Simulation summary

ScIrAl2, (001) film, about 14 Å thick (on the ordered crystal's own axes), with Si for the outermost Al / HSE06 / computed energy gap 0.00 eV
ordered HfAl2.5Ga0.5 (C222) / HSE06 / computed energy gap 0.00 eV